Simulation summary

ordered Sc₀.₅Al₀.₅N (space group P4/nmm, #129), under 4.5 GPa pressure | SOGGA (remark: doubtful: the gap is so narrow that the bands may be crossed or inverted) | theoretical E_g (direct): 0.024 eV